Calculated properties

According to r2SCAN+rVV10, a t-Hf0.5Zr0.5O2 (101) slab in vacuum (P42/nmc, 5 cation layers) (indexed on a 3.6 × 3.6 × 5.2 Å cell, Hf and Zr in alternate planes, with 4 × (O added as a peroxide) on each face per 45 Å² cell) (remark: not checked against measurements; it may have no barrier to the lower form; only metastable) has a mean Bader charge of peroxide O bound to 3 cations (at the face with the higher vacuum level) of -0.79 e.